Simulation summary

Calculations on the metal atom (of those within 4 Å) whose 1s level changes most at interstitial H (charge +1) in amorphous InGaZnO4 generated with a cooling rate of 270 K/ps with HSE06 ΔSCF on r2SCAN geometries (remark: not checked against measurements; a learned potential made the glass; without the cell's charged background, about 0.2 eV higher per unit of positive charge; some sites include a lasting rearrangement of the glass) yield a ΔEB(Ga 2p) relative to the Ga average in the defect-free film (mean of 12 sites where the atom is Ga) of 0.34 eV, a lowest shift in Ga 2p core-electron binding energy (ΔCEBE) among 12 gallium sites, measured from the gallium mean in the defect-free film of -0.12 eV, an Eb(Ga 2p, highest of 12 Ga sites) − Eb(Ga 2p, defect-free film mean) of 0.65 eV, a mean Ga 2p binding energy of the 9 sites bound to 4 O minus that of all Ga atoms in the defect-free film of 0.38 eV, a mean Ga 2p binding energy of the 3 sites bound to 5 O minus that of all Ga atoms in the defect-free film of 0.22 eV and a ΔEB(In 3d) relative to the In average in the defect-free film (mean of 8 sites where the atom is In) of 0.27 eV.